Formula & Space group & Method & Result \\
\hline
Ta$_5$VC$_6$ & C2/m, No. 12 & r2SCAN meta-GGA & elastic constant (C44) 253 GPa; elastic constant (C55) 247 GPa; elastic constant (C66) 223 GPa; elastic constant (C15) -39.5 GPa; elastic constant (C25) 34.1 GPa; elastic constant (C35) -6.2 GPa \\
CsH2AsO4 & Fdd2 & r2SCAN meta-GGA & elastic constant (C44) 6.8 GPa; elastic constant (C55) 7.1 GPa; elastic constant (C66) 29.9 GPa \\
Ti$_3$NbSn$_2$ & P-3m1, No. 164 & r2SCAN meta-GGA & elastic constant (C11) 209 GPa; elastic constant (C12) 99.8 GPa; elastic constant (C13) 75.0 GPa; elastic constant (C33) 229 GPa; elastic constant (C44) 53.5 GPa; elastic constant (C14) 11.8 GPa \\
Mn3Ir & Cmcm & r2SCAN meta-GGA & elastic constant (C44) 53.5 GPa; elastic constant (C55) 69.1 GPa; elastic constant (C66) 78.9 GPa \\
Ag3TiTe4 & P-43m & r2SCAN+rVV10 & elastic constant (C11) 28.4 GPa; elastic constant (C12) 9.9 GPa; elastic constant (C44) 0.2 GPa \\
TbAuGe & P63mc & r2SCAN meta-GGA & elastic constant (C11) 189 GPa; elastic constant (C12) 95.5 GPa; elastic constant (C13) 68.2 GPa; elastic constant (C33) 118 GPa; elastic constant (C44) 60.4 GPa \\
BaP & P-62m & r2SCAN+rVV10 & elastic constant (C11) 62.5 GPa; elastic constant (C12) 31.8 GPa; elastic constant (C13) 28.9 GPa; elastic constant (C33) 65.8 GPa; elastic constant (C44) 23.5 GPa \\
ScMg2Au3 & P4/mmm & r2SCAN meta-GGA & elastic constant (C11) 122 GPa; elastic constant (C12) 73.4 GPa; elastic constant (C13) 84.5 GPa; elastic constant (C33) 126 GPa; elastic constant (C44) 54.2 GPa; elastic constant (C66) 54.0 GPa \\
FeGa2GeO6 & C2/c & r2SCAN+U & elastic constant (C11) 306 GPa; elastic constant (C12) 108 GPa; elastic constant (C13) 129 GPa; elastic constant (C22) 303 GPa; elastic constant (C23) 129 GPa; elastic constant (C33) 331 GPa \\
La$_3$SnS$_2$ & Immm, No. 71 & r2SCAN+rVV10 & elastic constant (C11) 121 GPa; elastic constant (C12) 20.6 GPa; elastic constant (C13) 69.2 GPa; elastic constant (C22) 158 GPa; elastic constant (C23) 17.6 GPa; elastic constant (C33) 117 GPa \\
GdCo$_{12}$B$_6$ & R-3m, No. 166 & r2SCAN meta-GGA & elastic constant (C11) 369 GPa; elastic constant (C12) 156 GPa; elastic constant (C13) 127 GPa; elastic constant (C33) 399 GPa; elastic constant (C44) 130 GPa; elastic constant (C14) -21.2 GPa \\
Na2Mg2(C2O4)3·2H2O & P21/c & r2SCAN+rVV10 & elastic constant (C11) 121 GPa; elastic constant (C12) 34.7 GPa; elastic constant (C13) 15.7 GPa; elastic constant (C22) 70.4 GPa; elastic constant (C23) 23.4 GPa; elastic constant (C33) 30.9 GPa \\
YScNi$_4$ & F-43m, No. 216 & r2SCAN meta-GGA & elastic constant (C11) 198 GPa; elastic constant (C12) 112 GPa; elastic constant (C44) 68.0 GPa \\
SrZnF$_6$ & P-1, No. 2 & r2SCAN meta-GGA & elastic constant (C45) -4.2 GPa; elastic constant (C46) -4.9 GPa; elastic constant (C56) -10.9 GPa \\
Cu3AlTe4 & I-42m & r2SCAN+rVV10 & elastic constant (C11) 69.9 GPa; elastic constant (C12) 57.7 GPa; elastic constant (C13) 55.8 GPa; elastic constant (C33) 76.9 GPa; elastic constant (C44) 21.0 GPa; elastic constant (C66) 20.1 GPa \\
BaAg$_2$GeF$_8$ & P2/m, No. 10 & r2SCAN meta-GGA & elastic constant (C11) 80.3 GPa; elastic constant (C12) 35.6 GPa; elastic constant (C13) 29.5 GPa; elastic constant (C22) 119 GPa; elastic constant (C23) 35.8 GPa; elastic constant (C33) 54.0 GPa \\